{"formula": "CdHgSe2", "sg": "P3m1", "xc": "r²SCAN", "heat of formation [eV per atom]": -0.49}
{"formula": "AlB3N2Sb2", "sg": "Pmm2", "xc": "PET-OMAD-S (machine-learned potential)", "remark": "doubtful: it includes the strain energy of another functional's geometry", "heat of formation [eV per atom]": 0.33}
{"formula": "LuCoSi2O7", "sg": "Cmme", "xc": "PBE+U", "heat of formation [eV per atom]": -2.93}
{"formula": "PbGa5P4", "sg": "R3m", "xc": "r2SCAN+rVV10", "remark": "doubtful: it includes the strain energy of another functional's geometry", "heat of formation [eV per atom]": -0.32}
{"formula": "B2 RhZr", "xc": "GGA-PBEsol", "heat of formation [eV per atom]": -0.76}
{"formula": "Al3GaO6", "sg": "R3", "xc": "WC", "remark": "doubtful: it includes the strain energy of another functional's geometry", "heat of formation [eV per atom]": -2.78}
{"formula": "HfTi2TaO8", "sg": "Imm2", "xc": "GGA-PBEsol", "heat of formation [eV per atom]": -3.17}
{"formula": "rutile HfO2", "sg": "P42/mnm", "observed": "HfO2 (monoclinic, P21/c): formation enthalpy -1113 kJ/mol (298 K)", "xc": "r²SCAN", "remark": "doubtful: it includes the strain energy of another functional's geometry", "heat of formation [eV per atom]": -3.88}
{"formula": "Ta2VC3", "sg": "Immm", "xc": "RPBE", "remark": "doubtful: it includes the strain energy of another functional's geometry", "heat of formation [eV per atom]": -0.54}
{"formula": "Al3As2Sb", "sg": "Cm", "xc": "r²SCAN", "heat of formation [eV per atom]": -0.48}
{"formula": "Cs3BiSbCl9", "sg": "P3m1", "xc": "r²SCAN", "remark": "doubtful: it includes the strain energy of another functional's geometry", "heat of formation [eV per atom]": -1.67}
{"formula": "WMo2VS8", "sg": "P3m1", "xc": "r²SCAN", "remark": "doubtful: it includes the strain energy of another functional's geometry", "heat of formation [eV per atom]": -0.99}
{"formula": "cubic strontium nickel tungstate", "sg": "Fm-3m", "xc": "GGA-PBEsol", "heat of formation [eV per atom]": -2.40}
{"formula": "Na4BaS2I2", "sg": "P4/mmm", "xc": "PET-MAD-S 1.6 (machine-learned potential)", "heat of formation [eV per atom]": -1.57}
{"formula": "FePtGeSi", "sg": "P21", "xc": "r²SCAN", "remark": "doubtful: it includes the strain energy of another functional's geometry", "heat of formation [eV per atom]": -0.10}
{"formula": "AgCu2Al", "sg": "P3m1", "xc": "PW91", "heat of formation [eV per atom]": -0.08}
{"formula": "CoVS4", "sg": "Cmmm", "xc": "LDA", "heat of formation [eV per atom]": -0.69}
{"formula": "TaNb7N8", "sg": "Fmm2", "xc": "PET-OMat-S (machine-learned potential)", "heat of formation [eV per atom]": -1.15}
{"formula": "Sr2BiVO6", "sg": "P4/mmm", "xc": "r2SCAN+rVV10", "remark": "not the ground state; doubtful: it includes the strain energy of another functional's geometry", "heat of formation [eV per atom]": -2.46}
{"formula": "GaAl2Sb3", "sg": "Cm", "case": "Cm order", "xc": "LDA", "remark": "doubtful: it includes the strain energy of another functional's geometry", "heat of formation [eV per atom]": -0.14}
{"formula": "lutetium monoselenide (LuSe)", "sg": "P63/mmc", "xc": "r²SCAN", "remark": "doubtful: it includes the strain energy of another functional's geometry", "heat of formation [eV per atom]": -1.77}
{"formula": "In3GaSe4", "sg": "Cmmm", "xc": "GGA-PBEsol", "heat of formation [eV per atom]": -0.42}
{"formula": "Cu3Ni", "sg": "Pm-3m", "xc": "GGA-PBEsol", "heat of formation [eV per atom]": 0.01}
{"formula": "PbSrTi2O6", "sg": "Amm2", "xc": "MACE-MPA-0 (machine-learned potential)", "heat of formation [eV per atom]": -2.89}